With r2SCAN with independent particles and HSE06's gap, we obtain for Cs3TlMo2O8 (P-3m1, No. 164) (gap: HSE06, wavelength: 589, thickness: 500) an ε_∞ (IPA) of 3.33.
With r²SCAN, we obtain for RbZn4SbAs2 (P4/mmm, No. 123) a cell volume per atom of 24 Å³/atom.
With PBE, we obtain for Li2CoCl4 (Cmmm) a density ρ of 2.62 g/cm^3, a formation energy with respect to competing phases of 19 meV per atom and an E_coh per atom of 3.31 eV per atom.
Calculations on LiCoGeO4 (Imma, No. 74) (element: Li) with r2SCAN+U yield a mean Li extraction potential from full to zero Li content of 5.37 V.
With PBE, we obtain for UNb3B6 (R3m, No. 160) a ΔE_f of -0.7 eV per atom.
With PBE, we obtain for VOBr (Pmmn) a magnetic moment per atom of 0.7 μ_B/atom.
With r²SCAN, we obtain for TiRu2Os3Al4 (R-3m, No. 166) a cell volume per atom of 14 Å³/atom.
Calculations on K2S (Fm-3m) with r2SCAN+rVV10 yield a ΔE_f of -1.3 eV per atom. Measurements on it find a formation enthalpy of -91 kcal/mol (298 K).
Calculations on Li2BaRh2 (I4/mmm, No. 139) with r²SCAN yield a magnetic moment per atom of 0.2 μ_B/atom.
Calculations on Ag6Te (P4/mmm) with r2SCAN+rVV10 yield a cell volume per atom of 20 Å³/atom.
Calculations on Ni4Be2GaSi (P4/mmm) with r²SCAN yield a cell volume per atom of 10 Å³/atom.
Calculations on PbICl (Pnma, No. 62) with r2SCAN+rVV10 yield a cell volume per atom of 30 Å³/atom.
Calculations on Ti2MnSi6 (C222, No. 21) with r²SCAN yield a modulus of rigidity (G) of 124.2 GPa and a Young's modulus (Y) of 286 GPa.
With r2SCAN+rVV10, we obtain for BaSrBiS4 (P21, No. 4) a density ρ of 4.80 g/cm^3 and an E_coh per atom of 4.26 eV per atom.
Calculations on LiU(BO3)2 (R-3, No. 148) with r²SCAN yield a cell volume per atom of 11 Å³/atom.
With PBE, we obtain for Si2As4O9F2 (C2, No. 5) a density ρ of 2.86 g/cm^3 and an E_coh per atom of 4.91 eV per atom.
With r2SCAN+U, we obtain for Cs2Cr2OF5 (Fmm2, No. 42) a magnetic moment per atom of 0.0 μ_B/atom.
Calculations on LiCdGa3Sb4 (I222, No. 23) with HSE06 yield a calculated bandgap energy of 0.5 eV.
Calculations on Au4In3Sn3 (P-6m2, No. 187) with r²SCAN yield a cell volume per atom of 24 Å³/atom.
With r²SCAN, we obtain for Ba2AuAs (Cmcm, No. 63) a ΔE_f of -1.0 eV per atom.
Calculations on elpasolite K2NaVF6 with r2SCAN+U yield a cell volume per atom of 14 Å³/atom.
Calculations on NaHSe (Ama2, No. 40) with r²SCAN yield a cell volume per atom of 25 Å³/atom.
Calculations on AgBaLaTe3 (Cmcm, No. 63) with HSE06 yield a calculated bandgap energy of 1.6 eV.
Calculations on Cu2ZnTcO6 (P-1) with r2SCAN+rVV10 yield a largest atomic magnetic moment of 0.65 μB, a μ_0M_s of 0.10 T and a magnitude of the spin polarisation P at the Fermi energy of 100 %.